Calculated properties

LaCrOSe2 (C2/m), (010) surface, 3.9 Å film by r2SCAN meta-GGA => surface formation energy 0.64 J m-2
tetragonal cesium superoxide, (001) surface plane, 14.3 Å slab by DFT (PBEsol) => surface formation energy 0.12 J m-2
LiCaSb (Pnma), (001) surface, 8.2 Å film by WC => surface formation energy 0.86 J m-2
Ta2Nb5 (No. 139), (110) surface plane, 11.6 Å slab by MACE-MPA-0 (machine-learned potential) => surface formation energy 2.10 J m-2
NaLi2LaP2 (No. 164), (10-10) surface plane, 11.1 Å slab by DFT (PBEsol) => surface formation energy 1.25 J m-2
Zn2SiO4 (zinc silicate) (No. 121), (100) surface plane, 4.7 Å slab by HSE06 hybrid DFT (remark: doubtful: it includes the strain energy of another functional's geometry) => surface formation energy 0.91 J m-2
ordered Ba2Si0.5Ge0.5 (No. 166), (11-20) surface plane, 11.1 Å slab by DFT-LDA (remark: doubtful: it includes the strain energy of another functional's geometry) => surface formation energy 0.49 J m-2
TiMo3 (No. 11), (010) surface plane, 4.4 Å slab by r2SCAN meta-GGA => surface formation energy 2.79 J m-2